Simulation summary

* ordered Sn$_{0.25}$Ge$_{1.75}$Pb (space group P3m1): GGA-PBEsol calculated density 6.874 g/cm³, average distance from each atom to its closest neighbor 2.615 Å, a-axis length 4.324 Å, c 21.71 Å, average distance from the Pb site to its 4 nearest neighbors 2.732 Å
* O5 Ti1 W1 (space group Amm2), +0.75% biaxial strain in the (100) plane: GGA-PBE a-axis length 3.784 Å, b lattice parameter 3.854 Å, c 12.94 Å, calculated density 5.486 g/cm³, average distance from each atom to its closest neighbor 1.902 Å, shortest O–neighbor distance in the first coordination shell 1.831 Å
* Cd1 S1 (space group P6$_3$mc), +1.5% uniaxial strain along [0001]: GGA-PBEsol mean strain normal to the load axis -0.470 %
* C1 Fe1 O2 Sr1 (space group P4/mmm): GGA-PBE (remark: without LO-TO splitting) highest Γ-point phonon frequency 499 1/cm